{"formula": "TlBaLaBr6", "sg": "P-6", "xc": "r2SCAN+rVV10", "mean atomic volume [Å³/atom]": 31.2}